DFT results

CH2CHCCH adsorbed on Al-terminated Ni2Al3(10-11) by detailed balance with unit sticking on r2SCAN+rVV10//rev-vdW-DF2 (remark: the same calculation in rev-vdW-DF2 missed its lab check on binding energies) -> log10 k_des (s⁻¹) at 200 °C -22.3, log10 k_des (s⁻¹) at 300 °C -15.1, log10 k_des (s⁻¹) at 400 °C -10.0
atomic iodine adsorbed on Si-terminated Mo5Si3(110) by detailed balance with unit sticking on r2SCAN+rVV10//rev-vdW-DF2 (remark: the same calculation in rev-vdW-DF2 missed its lab check on binding energies) -> log10 k_des (s⁻¹) at 200 °C -18.9, log10 k_des (s⁻¹) at 300 °C -13.1, log10 k_des (s⁻¹) at 400 °C -9.1
Al(CH2CHCH2)I2 on Al-terminated NiAl(100) by detailed balance with unit sticking on optB88-vdW//rev-vdW-DF2 (remark: the same calculation in rev-vdW-DF2 missed its lab check on binding energies) -> log10 k_des (s⁻¹) at 200 °C -20.9, log10 k_des (s⁻¹) at 300 °C -13.9, log10 k_des (s⁻¹) at 400 °C -9.0
Ti(CH3)Cl3 on Si/Ti-terminated Ti5Si3(0001) by detailed balance with unit sticking on rev-vdW-DF2 (remark: this method missed its lab check on binding energies; the program warned about an electronic state; some starts fell apart, so it may be short-lived) -> log10 k_des (s⁻¹) at 200 °C -11.3, log10 k_des (s⁻¹) at 300 °C -6.2, log10 k_des (s⁻¹) at 400 °C -2.6
Rh(CH2CHCHCH2)Cp adsorbed on Rh(100) by detailed balance with unit sticking on RPBE//rev-vdW-DF2 (remark: the same calculation in rev-vdW-DF2 missed its lab check on binding energies; an adsorbate's ring lies on the surface, and has nearly left its metal) -> log10 k_des (s⁻¹) at 200 °C 3.8, log10 k_des (s⁻¹) at 300 °C 6.3, log10 k_des (s⁻¹) at 400 °C 8.0